* Al$_{3}$Ca$_{2}$Ir$_{2}$ (C2/m): OFR2 density of states within about 0.2 eV of the Fermi level 0.461 states/eV per atom